First-principles data

At the r2SCAN+U shifted to the HSE06 gap level, CoCmO3 (R-3c, no. 167) shows a calculated absorption edge offset above E_g of 0.24 eV, an optical absorption edge at 10 μm⁻¹ (direct transitions only) of 3.32 eV, a direct absorption coefficient at 589 nm of 0.00 per μm and an ideal solar conversion efficiency of a 0.5 micron thick PV cell without phonon-assisted absorption of 6.5 %. At the HSE06 hybrid DFT level, C8H16N6O6S2 (P-1, no. 2) shows a calculated smallest valence-to-conduction band separation at the same k-point of 5.35 eV and a bandgap calculated with spin–orbit coupling (SOC) of 5.33 eV. At the r2SCAN+U level, Cd2Fe2O7 (Fd-3m, no. 227) shows a m*_DOS (electrons) of 7.8 mₑ, an effective density of states at the conduction band edge at 300 K of 5.5e+20 cm⁻³, a splitting between the lowest CB and the next like-spin CB of 0.00 eV, a separation between E_c↑ and E_c↓ of 0.47 eV, an effective mass of a hole (m*_h) of 3.5 mₑ and an effective hole mass for density of states calculations of 9.3 mₑ. At the r2SCAN meta-GGA level, Ga3InLa2Rh4 (P-4m2, no. 115) shows a rigidity modulus of 29.8 GPa, an E of 82.6 GPa, a negative ratio of transverse to axial strain of 0.39, a density of 8.61 g/cm^3, a bulk modulus under hydrostatic loading of 121 GPa and a universal anisotropic index of 0.19. According to r2SCAN meta-GGA, Na2BaSi2O6 (P21) has a band gap pressure coefficient of 76.1 meV/GPa, a calculated derivative of the band gap with respect to ln V of -4.66 eV, a calculated dE_g^dir/d ln V of -4.73 eV and a bulk modulus under hydrostatic loading of 61.2 GPa. According to r2SCAN meta-GGA, BaGeO6Te (P312, no. 149) has a m_e* in the ab plane of 0.46 mₑ and an electron effective mass along the c axis of 0.68 mₑ. According to r2SCAN meta-GGA, Ir3Si5U2 (Ibam, no. 72) has a g(E_F) of 0.53 per eV per atom. According to r2SCAN+rVV10, Cs2Se4Sn (C2/m, no. 12) has a ΔE_f of -0.9 eV per atom. According to r2SCAN meta-GGA, Cr4InMgSe8 (F-43m, no. 216) has a rigidity modulus of 23.8 GPa, an E of 63.7 GPa, a negative ratio of transverse to axial strain of 0.34, a density of 5.13 g/cm^3, a bulk modulus under hydrostatic loading of 65.6 GPa and a universal anisotropic index of 1.3. According to r2SCAN+rVV10, C10H8O2 (P-1) has an energy separation between the two highest valence bands of 0.01 eV. At the r2SCAN meta-GGA level, NiYZn (P-62m, no. 189) shows a nearest-neighbour bond length d(Ni–Zn) of 2.51 Å and a nearest-neighbour bond length d(Y–Ni) of 2.82 Å. At the r2SCAN+U level, GaO2V (C2/m, no. 12) shows an O 2p electron count per atom (filled states) of 5.0 and a band center ε_2p − E_F of occupied O states of -5.30 eV. According to r2SCAN meta-GGA, Hf3Rh2Zr (P4mm, no. 99) has an average Bader charge of Rh of -1.63 e. At the HSE06 hybrid DFT level, Fe5O13P3 (P21/m, no. 11) shows a calculated bandgap of 1.7 eV. At the r2SCAN meta-GGA level, RuSn4 (I4/mmm, no. 139) shows a g(E_F) of 0.44 per eV per atom. According to r2SCAN meta-GGA, InLa2Pd2 (P4/mbm, no. 127) has an absorption cross section per particle volume (C_abs/V) for a small sphere immersed in water, 400 to 700 nm of 19 μm²/μm³ and an absorption cross section per particle volume (C_abs/V) for a small sphere immersed in water, 700 to 1350 nm of 6.9 μm²/μm³.